Crystal; Space group; Case; Method; Remark; Result
monoclinic ZrO2; P21/c; Hf on Zr's site next to La on Zr's site, charge 0, spin 1/2, about C1 symmetry, nucleus: Zr with 7 O at 2.04 to 2.25 Å, 3.19 Å from the atom with the most spin; r2SCAN on HSE06 geometries; a lower, rearranged state exists; "CQ(⁹¹Zr) -21.8 MHz; net unpaired spin inside the atomic Voronoi polyhedron -0.004 electrons"
interstitial Pb atom in amorphous hydrogenated silicon nitride, a-SiN:H, containing 20 at.% H; -; defect charge +2, energetically preferred site of each cell, arithmetic mean over cells; r²SCAN; "this method missed its lab check; the glass is a bond-switching model; the guest binds to a flaw of the glass in some cells"; dNN of Pb 2.42 Å
a-InGaZnO (In:Ga:Zn = 3:1:1); -; In atom (bonded to 5 O at 2.04 to 2.19 Å), pristine, quenched model 7; r2SCAN with semicore states; "such values missed their lab check, which had only other elements; a learned potential made the glass"; ¹¹⁵In nuclear quadrupole coupling constant (C_Q) 335 MHz
a-Nb₂O₅; -; one N2 molecule, static geometry at the minimum-energy site of one simulation cell, centre 1.13 Å from the closest atom of the guest-free glass, closest contact N···O = 2.66 Å; r2SCAN+rVV10; "a learned potential made the glass; bonds of the glass change; the energy may include a settling of the glass"; "QTAIM charge of the molecule -0.05 e; bond length r of the molecule 1.113 Å; max. atomic displ. (host atoms) 2.61 Å; strain energy stored in the glass -0.55 eV"
amorphous Ga-Zn oxide (Ga:Zn = 5:1); -; "Ga atom (with a share of the trapped electrons; neighbours O at 1.92, 1.95, 2.00 and 2.01 Å; nearest metal Ga at 2.53 Å; 1.65 Å from the defect) at an O vacancy (charge 0; the missing O was bonded to 3 Ga; nearest metals Ga at 1.5 Å, Ga at 1.6 Å, Ga at 2.3 Å, Ga at 3.4 Å and Ga at 3.4 Å)"; r²SCAN; "such values missed their lab check; a learned potential made the glass"; "⁷¹Ga C_Q -17.4 MHz; η (EFG) 0.47"
porous methylated silica glass (SiCOH) containing two CH3 groups per three Si (modeled by Si₂₇C₁₈O₄₅H₅₄); -; reaction Si-O + CH3OH → Si-OCH3 + H-O of one molecule with one Si-O bond, transition state of the reaction at one 1.61 Å bond chosen for a low-energy saddle point, where the Si under attack has 4 O neighbours and the leaving O has 2 Si, its other bond lying at 148° to this one; r2SCAN+rVV10; the glass is a bond-switching model; "net charge on the attacked Si by Bader partitioning 3.27 e; Bader charge of the leaving oxygen -1.55 e; partial charge (Bader) on the molecule's O -1.34 e; Bader charge on the transferred H atom 0.66 e"
Ti on Si's site near the interface of pseudomorphic Si0.75Ge0.25 on Si(001); -; 2.1 Å into the Si0.75Ge0.25 from interface 1, at a site bonded to 4 Si, Fermi level at the VBM of Si0.75Ge0.25, against hcp Ti and Si; HSE06; "one site in one model; a hybrid's energy for a metal is a doubtful reference; not checked against measurements"; "formation energy for a defect charge of 0 2.10 eV; formation energy for a defect charge of -1 2.72 eV"
MoO₂I₂* → MoO₂I* + I* on Mo(321) already carrying 12.6 × 10¹⁴ NH/cm²; -; periodic surface cell of 1.11 square nanometres; harmonic transition-state theory on rev-vdW-DF2; "this method missed its lab check on clean surfaces' barriers; it may split as it lands; may be too fast, as any rise to the separated fragments isn't counted"; "log10 k_fwd (s⁻¹) at 200 °C 8.2; log10 k_fwd (s⁻¹) at 300 °C 9.0; log10 k_fwd (s⁻¹) at 400 °C 9.6"
Ag monomer on monolayer MoSe₂; -; -; PBEsol; the same calculation in r2SCAN+rVV10 missed its lab check on metal adatoms; Ead, free-atom reference (negative for exothermic adsorption) -0.819 eV
Ir(111) (clean surface); -; "C atom (in C11H10Co2O5; bonded to O and Co; one of 3 alike) of the adsorbed product of the step CCTBA → CO* + C11H10Co2O5* (CCTBA dissociates at its Co-C bond), θ = 0.98 nm⁻²"; r2SCAN ΔSCF on r2SCAN+rVV10 geometries; "its lab check passed, but had no case like this; the product may have lower forms; a charge-transfer final state, so the main line may lie higher"; C 1s core-level binding energy relative to EF (calibrated against one experimental peak) 286.20 eV
amorphous Ga-Zn-O with Ga:Zn = 1:5; -; Zn atom (bonded to 4 O at 1.92 to 2.08 Å) (the lower in coupling of 2 such), pristine, quenched model 6; LAK on r2SCAN geometries; "such values missed their lab check; a learned potential made the glass"; C_Q (e²qQ/h) of ⁶⁷Zn 22.9 MHz
SiH3Cl adsorbed on Ru/Si-terminated CsCl-type RuSi(110) precovered with 6.2 CO per nm²; -; 0.97 nm² cell; optB88-vdW//rev-vdW-DF2; "the same calculation in rev-vdW-DF2 missed its lab check on clean surfaces; it may split as it lands; an adsorbed state may be short-lived"; change in adsorbate binding energy from the clean surface (positive = weakened, negative = strengthened) 0.60 eV
heavily doped Ge (Fd-3m) with Mg substituting for 0.781% of the host atoms (3.4×10²⁰ cm⁻³); -; periodically doped with neutral impurities, r2SCAN cell parameters from before doping, excluding SOC, CB edge read at the L point; TASK on r2SCAN geometries; "the same calculation in HSE06 missed its lab check; the band edge that is followed isn't the host's outermost in this method"; theoretical ΔEg on doping (host-like band edges) -0.110 eV
a-InGaZnO (In:Ga:Zn = 1:3:2); -; "Ga atom (bonded to 5 O; 3.81 Å from the defect) at interstitial H (charge -1; as a hydroxyl; nearest metals Zn at 2.4 Å, Ga at 2.4 Å, In at 2.7 Å, Zn at 2.8 Å and Zn at 2.8 Å)"; r²SCAN; "not checked against measurements; a learned potential made the glass; metals trap two of the electrons, and in HSE06 such forms are almost never as stable as charge +1; without the cell's charged background, about 0.2 eV higher per unit of positive charge; with the core hole its sign may differ"; "initial-state Ga 1s binding energy relative to the average for gallium in the defect-free film 0.09 eV; Ga 1s binding energy shift in the initial-state approximation, relative to the same atom without the defect 0.08 eV"
θ-Al2O3; C2/m; N on O's site next to interstitial H, charge -1, spin 1/2, on the O site with 3 Al at a mean 1.83 Å, about Cs symmetry, nucleus: Al with 6 O at 1.78 to 2.03 Å, 4.69 Å from the atom with the most spin; DD-PBE0 on HSE06 geometries; "this charge is never the stable one; the isotropic part lacks core polarization"; "²⁷Al Fermi contact coupling A_iso 69.8 MHz; ²⁷Al anisotropic hyperfine constant b (A∥ = a + 2b) 2.63 MHz"
wurtzite ZnO with Ca on 25% of the cation sites; -; (0001) film at -3% biaxial strain, one quasi-random Zn36Ca12O48 cell, uniform polarization reversal through the layered hexagonal structure; r²SCAN; "the same calculation in r2SCAN+rVV10 missed its lab check; real films switch at far lower fields"; "intrinsic coercive field from the maximum slope of the switching path, forward 32.2 MV/cm; theoretical intrinsic coercivity from the steepest slope of the polarization-reversal path, backward 34.1 MV/cm"